First-principles data

ordered CsMg4Sb0.375As2.625 (P4mm); HSE; calculated E_gap with SO coupling 1.67 eV
RbCa3Nb4O13 (Pmc21), (100) surface; r²SCAN; E_surf 0.3 J/m2
Ba8Pd8O23 (P-1); r²SCAN; formation energy -1.7 eV atom⁻¹
molybdenum pentoxide (C2/m); r2SCAN+U; average volume per atom 14 A^3/atom
Ni3Pt2 (P-1), (01-1) surface plane; r²SCAN; workfunction 5.0 eV
CaMgAl2Sn2N6 (Cm); HSE; calculated smallest direct band-gap energy E_g,dir 2.63 eV; calculated E_gap with SO coupling 2.34 eV; calculated density 4.58 g/cm3; ΔE vs. competing phases 32 meV atom⁻¹
Y2Zr3CN4 (R3m), (10-110) surface plane; r²SCAN (remark: on the second side of (1 0 −1 10), N next to Y, H to N); r²SCAN co-adsorption energy of adjacent NH3 fragments -1.06 eV
Mg3Te2I2 (P-3m1); G0W0 with spin-orbit coupling; calculated band gap E_g 2.9 eV
GaAlO3 (Pna21); HSE; formation energy -2.5 eV atom⁻¹
HfAu (P4/nmm), (001) surface; GGA-PBEsol; workfunction 4.8 eV
InGaO3 (Pna21); r²SCAN; bulk modulus 157 GPa
Ga9Sb7Se9 (P3m1); r2SCAN+D4; average volume per atom 28 A^3/atom
TiPt5Si (I4/mmm); r²SCAN; shear elastic modulus 99 GPa; elastic modulus 261 GPa
UTi7N8 (Fm-3m); r²SCAN; calculated density 7.02 g/cm3; atomization energy per atom 6.61 eV atom⁻¹; DOS at E_F 0.586 per eV per atom
BiBS3 (R-3); r2SCAN+rVV10; shear elastic modulus 13 GPa; elastic modulus 34 GPa
GdLuSiO5 (P21/c); r2SCAN+U, at the excited state's structure; depth of the Ce³⁺ 5d level below the conduction band minimum 0.76 eV
Cu3TiO4 (P2/m); r2SCAN+U; bulk modulus 145 GPa
TlY2BiO7 (P21/c); HSE; calculated smallest direct band-gap energy E_g,dir 2.05 eV
MgV2O6·2H2O (C2/m); r2SCAN+rVV10; bulk modulus 57 GPa
In3Al2F9 (P63/m), (10-10) surface plane; r2SCAN+rVV10; depth of the valence band maximum below the vacuum level in semilocal DFT 6.37 eV; electron affinity (semilocal DFT) 2.20 eV
Mn2Fe5AuN7 (R3m); r²SCAN; calculated density 7.65 g/cm3; atomization energy per atom 4.55 eV atom⁻¹; DOS at E_F 0.451 per eV per atom
TbNiP (P63/mmc), species: O2; r²SCAN; energy liberated on incorporation of O2 9.93 eV per molecule; O2 uptake by weight in the first reaction step 2.1 %
ordered MgTe0.25Se0.75 (R-3m); r²SCAN; optical dielectric constant calculated with r2SCAN 6.26
Ta3W2Sn (P4/nmm); r2SCAN+rVV10; calculated density 15.88 g/cm3; atomization energy per atom 7.55 eV atom⁻¹; DOS at E_F 0.652 per eV per atom
PtCuZn2 (I4/mmm), (112) surface plane; r2SCAN+rVV10; E_surf 1.5 J/m2
RbScAl4CTeSe5 (Cm), (20-1) surface plane; r²SCAN; E_surf 0.6 J/m2
Pd20In4B3 (P-3m1), (0001) surface plane; r²SCAN; E_surf 1.3 J/m2
lithium thiogallate (P-4m2); r2SCAN+rVV10; bulk modulus 54 GPa
Na2CaMn2V2SiO12 (I41/acd); r²SCAN; OER overpotential 0.83 V; ΔG_O* − ΔG_OH* 1.15 eV; OH adsorption free energy 0.25 eV; abs(ΔG_O* − ΔG_OH* − 1.6 eV) 0.45 eV
thortveitite-type indium germanate, (110) surface plane; r2SCAN+rVV10; depth of the valence band maximum below the vacuum level in semilocal DFT 8.00 eV; electron affinity (semilocal DFT) 5.23 eV
Rb2SbH (I4mm); r2SCAN+rVV10; calculated density 2.97 g/cm3; ΔE vs. competing phases 3 meV atom⁻¹; atomization energy per atom 2.11 eV atom⁻¹
SrZn15S16 (Pm); r2SCANh; average volume per atom 20 A^3/atom